Relaxed structures from a DFT study of the aqueous cleavage of the Si-C bond of SiF3-CH2OH (a cluster model of a low-k film, as made or after a plasma) by HF; 3 further explicit waters

They can include metastable forms and fragments. Learned potentials proposed many of the starting structures.

The reactants' complex (1 C, 4 F, 10 H, 4 O and 1 Si atoms, singlet), relaxed in B3LYP-D4 in a continuum of water:
20
pbc="F F F"
O 1.336 0.608 -0.792
C 0.613 1.83 -0.935
Si -1.166 1.689 -0.431
F -1.359 1.183 1.069
F -1.994 0.668 -1.335
F -1.921 3.091 -0.533
F -0.189 -1.73 2.361
O -1.347 -2.271 0.327
O 0.244 -1.706 -1.725
O 1.776 0.087 1.797
H 1.519 0.438 0.172
H 0.643 2.13 -1.995
H 1.087 2.65 -0.365
H -0.697 -1.947 1.489
H -0.763 -2.067 -0.463
H -2.148 -1.734 0.216
H 0.707 -0.877 -1.444
H 0.944 -2.368 -1.836
H 1.07 -0.541 2.063
H 1.644 0.867 2.358

The products' complex (1 C, 4 F, 10 H, 4 O and 1 Si atoms, singlet), relaxed in B3LYP-D4 in a continuum of water:
20
pbc="F F F"
O -0.524 -1.662 1.002
C 0.672 -2.27 0.45
Si 0.628 1.782 -1.417
F 0.572 0.336 -2.174
F -0.986 1.552 -0.912
F 2.216 2.004 -1.943
F 0.149 3.083 -2.279
O 0.064 0.447 2.2
O -2.1 -0.909 -0.815
O 1.073 1.917 0.184
H -0.297 -0.776 1.536
H 1.168 -1.568 -0.234
H 1.329 -2.524 1.289
H -0.721 0.881 2.57
H 0.402 1.053 1.488
H -3.021 -0.86 -0.514
H -1.807 0.023 -0.932
H -1.203 -1.396 0.257
H 0.366 -3.178 -0.083
H 2.02 2.067 0.327

An intermediate (1 C, 4 F, 10 H, 4 O and 1 Si atoms, singlet), relaxed in B3LYP-D4 in a continuum of water:
20
pbc="F F F"
O -1.253 -0.278 1.467
C -0.356 0.834 1.686
Si 1.429 0.657 1.091
F 2.7 0.35 2.081
F 1.675 2.321 1.309
F 1.776 0.809 -0.515
F 1.278 -1.052 0.857
O 0.223 -2.306 -1.321
O -1.673 -0.603 -1.049
O -0.554 1.487 -2.06
H -0.805 -1.101 1.721
H -0.347 1.09 2.761
H -0.808 1.694 1.17
H 0.724 -1.984 -0.54
H -0.989 -1.347 -1.237
H -0.007 -3.228 -1.123
H -1.599 -0.458 -0.035
H -1.284 0.238 -1.486
H -0.499 1.474 -3.029
H 0.367 1.404 -1.748

An intermediate (1 C, 4 F, 10 H, 4 O and 1 Si atoms, singlet), relaxed in B3LYP-D4 in a continuum of water:
20
pbc="F F F"
O 0.558 1.475 -0.421
C -0.634 0.902 0.204
Si -0.274 -0.571 1.39
F 0.038 -1.658 2.638
F -1.936 -0.716 1.698
F 1.42 -0.3 1.274
F -0.254 -1.797 0.213
O 0.786 0.704 -2.74
O 0.243 -1.751 -2.435
O -0.201 0.819 2.947
H 1.326 1.117 0.064
H -1.166 1.723 0.709
H -1.283 0.557 -0.616
H 0.568 -0.313 -2.68
H 0.692 1.089 -1.724
H 0.105 1.123 -3.296
H 1.003 -2.328 -2.614
H 0.076 -1.824 -1.468
H -1.003 1.36 3.047
H -0.065 0.391 3.81
